DFT results

NbGe2 (space group P6222, hexagonal), cell and coordinates from the r²SCAN meta-GGA by LAK -> G/A (ballistic) across (0001) 0.390 ×10¹⁵ S/m², G/A (ballistic) across (10-10) 0.392 ×10¹⁵ S/m², G/A (ballistic) across (11-20) 0.404 ×10¹⁵ S/m², G/A (ballistic) across (10-11) 0.416 ×10¹⁵ S/m²
surface reaction MoO(NH)Cl4(ads) + H(ads) → MoO(NH)Cl3(ads) + HCl(ads) on Mo/N-terminated β-Mo2N(001) by r2SCAN+rVV10//rev-vdW-DF2 (remark: this method puts whole depositions too far uphill) -> reaction energy for separately adsorbed reactants and products -0.46 eV
substrate-free ZrO2 film 4 cation layers thick, cut parallel to the (001) plane of the tetragonal P42/nmc crystal, both surfaces with 2 × (2 F in place of one O) per 26 Å² cell each, indexed to a 3.6 Å × 3.6 Å × 5.2 Å cell by r2SCAN+rVV10 (remark: not checked against measurements; the film left that phase as it relaxed, and what it became depends on the search) -> average cation Bader charge in cation layer 1 from the surface (averaged over both surfaces) 2.79 e, average cation Bader charge in cation layer 2 from the surface (averaged over both surfaces) 2.69 e
amorphous Si3N4 with 4.3 NH2 and 4.3 NH per nm², p-toluidine adsorbed, 1.16 nm² cell by ωB97M-V//r2SCAN+rVV10 (remark: not checked against measurements; one patch of a glass that a learned potential made; the slab has a lower form) -> adsorption energy for molecular (undissociated) adsorption, negative if favourable -0.95 eV